With r2SCAN+U, we obtain for Mg1 Mn1 O7 P2 [C2, No. 5] (at 300 K) a κph ∥ a of 1.7 W/mK, a lattice thermal conductivity along the b axis of 1.5 W/mK and a lattice thermal conductivity along the c axis of 2.0 W/mK. Calculations on B1 Na1 O8 S2 [P2/c, No. 13] (at 300 K) with r2SCAN yield a κph ∥ a of 0.88 W/mK and a lattice thermal conductivity along the c axis of 2.9 W/mK. With r2SCAN, we obtain for K2Ca(CO3)2 [R-3m] (at 300 K) a κL of 2.3 W/mK, a κL (isotopically pure) of 2.3 W/mK, a polycrystalline lattice thermal conductivity (100 nm grain size) of 2.0 W/mK, a lattice contribution to the thermal diffusivity of 1.1 mm²/s and a heat-capacity-weighted mean anharmonic linewidth relative to frequency (%) of 3.7. With r2SCAN, we obtain for Ca1 Mg2 O8 P2 [P-3, No. 147] (at 600 K) a κL of 2.0 W/mK, a κL (isotopically pure) of 2.0 W/mK, a polycrystalline lattice thermal conductivity (100 nm grain size) of 1.9 W/mK, a lattice contribution to the thermal diffusivity of 0.75 mm²/s and a heat-capacity-weighted mean anharmonic linewidth relative to frequency (%) of 4.6. Calculations on tavorite iron(III) sulfate fluoride [C2/c, No. 15] (at 600 K) with r2SCAN+U yield a κL of 2.7 W/mK, a κL (isotopically pure) of 2.7 W/mK, a polycrystalline lattice thermal conductivity (100 nm grain size) of 2.3 W/mK, a lattice contribution to the thermal diffusivity of 0.87 mm²/s and a heat-capacity-weighted mean anharmonic linewidth relative to frequency (%) of 4.3. With r2SCAN+U, we obtain for Nd2Co(SO4)2(TeO3)2 [P-1] (at 300 K) a κph ∥ a of 2.8 W/mK, a lattice thermal conductivity along the b axis of 1.7 W/mK and a lattice thermal conductivity along the c axis of 1.7 W/mK. Calculations on Ga1 K1 O12 P4 [C2/m, No. 12] (at 300 K) with r2SCAN yield a κph ∥ a of 2.1 W/mK, a lattice thermal conductivity along the b axis of 0.94 W/mK and a lattice thermal conductivity along the c axis of 1.8 W/mK. Calculations on lizardite (Mg3Si2O5(OH)4) [P31m, No. 157] (at 300 K) with r2SCAN+rVV10 yield a κL of 18 W/mK, a κL (isotopically pure) of 18 W/mK, a polycrystalline lattice thermal conductivity (100 nm grain size) of 11 W/mK, a lattice contribution to the thermal diffusivity of 6.9 mm²/s and a heat-capacity-weighted mean anharmonic linewidth relative to frequency (%) of 1.1. When Mg3Si2O5(OH)4 (P31m) is measured, the thermal conductivity is 2.33 W/(m K) (lizardite, 298 K). Calculations on β-strontium carbodiimide (at 300 K) with r2SCAN yield a κL of 13 W/mK, a κL (isotopically pure) of 13 W/mK, a polycrystalline lattice thermal conductivity (100 nm grain size) of 8.2 W/mK, a lattice contribution to the thermal diffusivity of 7.5 mm²/s and a heat-capacity-weighted mean anharmonic linewidth relative to frequency (%) of 1.9. Calculations on Ba1 Na1 O9 P3 [P212121, No. 19] (at 600 K) with r2SCAN yield a κph ∥ a of 0.58 W/mK. With r2SCAN+U, we obtain for MoO(SO4) [P-1] (at 300 K) a κph ∥ a of 6.1 W/mK, a lattice thermal conductivity along the b axis of 5.9 W/mK and a lattice thermal conductivity along the c axis of 6.6 W/mK. With r2SCAN, we obtain for Ge3 O12 Sb4 [I-43d, No. 220] (at 600 K) a κL of 1.6 W/mK. With r2SCAN, we obtain for C1 Cs3 O8 V1 [Cm, No. 8] (at 300 K) a κph ∥ a of 0.47 W/mK and a lattice thermal conductivity along the c axis of 0.64 W/mK. With r2SCAN, we obtain for CuRhF6 [R-3] (at 600 K) a κL of 5.1 W/mK, a κL (isotopically pure) of 5.1 W/mK, a polycrystalline lattice thermal conductivity (100 nm grain size) of 4.3 W/mK, a lattice contribution to the thermal diffusivity of 1.5 mm²/s, a constant-volume volumetric heat capacity ρc_v of 3.43 MJ/(m³ K) and a heat-capacity-weighted mean anharmonic linewidth relative to frequency (%) of 5.7. With r2SCAN, we obtain for CaSe2O5 (calcium pyroselenite) [Pbcn, No. 60] (at 300 K) a κph ∥ a of 1.1 W/mK, a lattice thermal conductivity along the b axis of 0.90 W/mK and a lattice thermal conductivity along the c axis of 1.1 W/mK. Calculations on Ca1 Cs1 O9 P3 [Pnma, No. 62] (at 300 K) with r2SCAN yield a lattice thermal conductivity along the b axis of 0.93 W/mK and a lattice thermal conductivity along the c axis of 0.86 W/mK. Calculations on Ca3 Mo2 O12 Si3 [Ia-3d, No. 230] (at 600 K) with r2SCAN+U yield a κL of 3.5 W/mK, a κL (isotopically pure) of 3.5 W/mK, a polycrystalline lattice thermal conductivity (100 nm grain size) of 3.0 W/mK, a lattice contribution to the thermal diffusivity of 1.1 mm²/s, a constant-volume volumetric heat capacity ρc_v of 3.19 MJ/(m³ K) and a heat-capacity-weighted mean anharmonic linewidth relative to frequency (%) of 2.4. With r2SCAN, we obtain for CaTa2O6 (calcium metatantalate) [P42/mnm, No. 136] (at 300 K) a κph ∥ a of 4.2 W/mK and a lattice thermal conductivity along the b axis of 4.2 W/mK. With r2SCAN+U, we obtain for Ba4 Mn1 O12 Sb3 [Im-3m, No. 229] (at 300 K) (remark: metallic, and in good metals electrons carry most of the heat; the lattice part leaves out scattering by electrons, so may be too high) a κL of 3.7 W/mK, a polycrystalline lattice thermal conductivity (100 nm grain size) of 2.8 W/mK and a lattice contribution to the thermal diffusivity of 1.5 mm²/s. Calculations on B5 F3 O7 Pb1 [Cmc21, No. 36] (at 300 K) with r2SCAN yield a κph ∥ a of 1.8 W/mK, a lattice thermal conductivity along the b axis of 0.66 W/mK and a lattice thermal conductivity along the c axis of 1.8 W/mK. With r2SCAN+rVV10, we obtain for PdSO3 (palladium(II) sulfite) [P21/m, No. 11] (at 600 K) a κL of 4.1 W/mK, a κL (isotopically pure) of 4.2 W/mK, a polycrystalline lattice thermal conductivity (100 nm grain size) of 3.5 W/mK, a lattice contribution to the thermal diffusivity of 1.6 mm²/s and a heat-capacity-weighted mean anharmonic linewidth relative to frequency (%) of 3.7. With r2SCAN, we obtain for Cu1 Nd2 O14 S2 Te2 [P-1, No. 2] (at 600 K) a κph ∥ a of 1.7 W/mK, a lattice thermal conductivity along the b axis of 1.1 W/mK and a lattice thermal conductivity along the c axis of 1.2 W/mK. Calculations on KAgCO3 [Ibca] (at 300 K) with r2SCAN yield a κph ∥ a of 1.6 W/mK. With r2SCAN, we obtain for Cr2(CN2)3 (chromium(III) carbodiimide) [R-3c, No. 167] (at 300 K) a κph ∥ a of 25 W/mK, a lattice thermal conductivity along the b axis of 25 W/mK and a lattice thermal conductivity along the c axis of 28 W/mK.